{"formula": "SnLi₈GeO₈", "sg": "Amm2", "case": "shear strain of +3% between the [010] and [001] directions", "xc": "mBJ", "electron effective mass [m0]": 0.78}
{"formula": "ordered W₀.₇₅Mo₀.₂₅S₂", "sg": "Imm2", "xc": "optB86b-vdW", "remark": "doubtful", "electron effective mass [m0]": 0.58}
{"formula": "NbHf₂YO₈", "sg": "I4̄m2", "xc": "hybrid DFT (HSE06)", "electron effective mass [m0]": 0.75}
{"formula": "GaCuBr₄", "sg": "I4̄", "xc": "AM05", "electron effective mass [m0]": 0.54}
{"formula": "CoVGe", "sg": "F4̄3m", "xc": "DFT (LDA)", "electron effective mass [m0]": 0.36}
{"formula": "wolframite-type scandium tantalate", "sg": "P2/c", "case": "+2.4% strain along the [010] axis, no transverse cell relaxation", "xc": "DFT (PBEsol)", "remark": "doubtful", "electron effective mass [m0]": 3.62}
{"formula": "C₁₀H₄I₂N₄S₄", "sg": "P2₁/c", "xc": "DFT (LDA)", "electron effective mass [m0]": 1.33}
{"formula": "C₆H₁₈Cl₄P₂Si", "sg": "P2₁/c", "case": "at p = 2 GPa", "xc": "r2SCAN+D3(BJ)", "remark": "doubtful", "electron effective mass [m0]": 2.48}
{"formula": "TiO2", "sg": "I41/a", "case": "on the lattice of NbO2", "xc": "DFT (r2SCAN)", "electron effective mass [m0]": 1.32, "experiment": "unstrained TiO2 (anatase, I41/amd): electron mass 1 m_e (smallest effective mass, slightly oxygen-deficient)"}
{"formula": "C₇H₃ClN₂O₂", "sg": "P1̄", "case": "(001) in-plane biaxial strain of +1.5%", "xc": "rVV10", "remark": "doubtful", "electron effective mass [m0]": 7.01}
{"formula": "arsenic trisulfide (As₂S₃)", "sg": "P2₁/m", "case": "with the lattice vectors of Sb₂S₃", "xc": "r2SCAN+D3(BJ)", "electron effective mass [m0]": 0.15}
{"formula": "Hf₂Sr₃S₇", "sg": "I4/mmm", "xc": "SCAN+rVV10", "electron effective mass [m0]": 0.26}
{"formula": "lanthanum yttrium oxide (LaYO₃)", "sg": "R3̄", "case": "(112̄0) in-plane biaxial strain of -1.5%", "xc": "DFT (PBEsol)", "electron effective mass [m0]": 0.59}
{"formula": "Sc2GaF9", "sg": "P-3m1", "xc": "DFT (LDA)", "remark": "doubtful", "electron effective mass [m0]": 4.07}
{"formula": "C₂₈H₁₂F₄N₄O₂S₂", "sg": "P1̄", "case": "at p = 2 GPa", "xc": "r2SCAN+D4", "remark": "doubtful", "electron effective mass [m0]": 1.42}
{"formula": "Ge4SeF6", "sg": "R3", "xc": "r2SCAN+rVV10", "electron effective mass [m0]": 0.84}